## La3BiThO4Te (space group P4mm)
HSE06 results
volume: 22.2 Å³/atom

## GeLi2Pt3 (space group #164)
r²SCAN results
volume: 13.2 Å³/atom

## Cu3SbSn2 (space group #194)
r²SCAN results
volume: 18.9 Å³/atom

## NbMoN (space group I41md)
r²SCAN results
volume: 12.6 Å³/atom

## Cs2GaLaTe4 (space group #12)
r²SCAN results
volume: 45.0 Å³/atom

## Ba2P8Y9 (space group #166)
r2SCAN+rVV10 results
volume: 26.8 Å³/atom

## SSe2Zn3 (space group #9)
r²SCAN results
volume: 21.6 Å³/atom

## BaLu2MnO5 (space group #62)
r2SCAN+U results
volume: 13.6 Å³/atom

## MgCdP8 (space group C2221)
r2SCAN+rVV10 results
volume: 19.9 Å³/atom

## Ga3OCl5 (space group P-1)
r2SCAN+rVV10 results
volume: 25.6 Å³/atom

## OsSi2 (osmium disilicide) (space group #123)
r²SCAN results
volume: 14.6 Å³/atom

## Nd3Ni2O9Ta (space group #14)
r2SCAN+U results
volume: 12.3 Å³/atom

## Bi3LuSr3 (space group #198)
r2SCAN+rVV10 results
volume: 34.2 Å³/atom

## BBeCN3 (space group #176)
r²SCAN results
volume: 9.5 Å³/atom

## CN11O6Sc18 (space group #25)
r²SCAN results
volume: 11.3 Å³/atom

## Zr2MnNi3Sb3 (space group Imm2)
r²SCAN results
volume: 18.6 Å³/atom